Calculated properties

* gas-phase reaction Pt(CO)3(PH3) → Pt(CO)3 + PH3: PBE0-D3(BJ) Pt-P distance to the leaving ligand in the reactant 2.343 Å, total Wiberg-Mayer bond order to the leaving ligand 0.34, relaxed force constant of the bond that breaks 121 N/m, Bader charge on the leaving ligand in the reactant 0.24 e, electronic dissociation energy to unrelaxed fragments 133 kJ/mol